Simulation summary

sX-LDA predicts that CsHI₂ [No. 140] has a volume per atom of 38.4 Å3/atom. PBEsol predicts that ScNb₂Mn₃ [No. 123] (under 2 GPa pressure) (remark: without LO-TO splitting) has a highest optical phonon frequency at Γ of 277 cm⁻¹. PBEsol predicts that W2VSi6 [Fmmm] (remark: without LO-TO splitting) has a highest optical phonon frequency at Γ of 443 cm⁻¹. r2SCAN predicts that ordered Rb₀.₅K₀.₅SbS₂ [No. 5] (+0.8% isotropic strain within the (001) plane) has a strain-induced change in total energy of 0.382 meV per atom and a mean in-plane normal stress in the tension-positive convention of 0.238 GPa. r2SCAN predicts that Cd₂TlPN₄ [No. 31] has a frequency of the lowest Γ-point optical mode (negative values denote imaginary frequencies) of 67.82 cm⁻¹. SCAN+rVV10 gives InGa₄As₃NSb [No. 8] (remark: doubtful: it includes the strain energy of another functional's geometry) a ΔE_mix vs. Cm InGa₄As₄Sb and Cm InGa₄N₄Sb of 38.99 meV per atom. PET-OMAD-S (machine-learned potential) predicts that ordered CuIn₀.₅Ga₀.₅S₂ [No. 82] (-0.75% [110] uniaxial strain) has a frequency of the lowest Γ-point optical mode (negative values denote imaginary frequencies) of 67.41 cm⁻¹. PET-OMat-S (machine-learned potential) gives IrCuGa₄ [No. 97] a volume per atom of 15.9 Å3/atom.